Calculated properties

compound, space group, system, functional, γ_surf [J/m^2]
orthorhombic Ca3Ni4Si4, Immm, "(107) facet, without spin polarization", DFT (PBEsol), 1.22